First-principles data

Q: What does r²SCAN0 give for CrSeSO₈ (Cm, monoclinic)?
A: The highest spin magnetic moment among all atomic sites is 2.498 μ_B.

Task: estimate the DFT (LDA) result for Pb2HgSSe2 (Cmc21) (remark: doubtful: the gap is so narrow that the bands may be crossed or inverted).
Answer: computed E_gap 0.10 eV